Simulation summary

We ran DFT (r2SCAN) on Ta2Ru2PtCo3 (C2/m) and found that its avg. NN distance at the Pt site (12 neighbors) is 2.667 angstrom.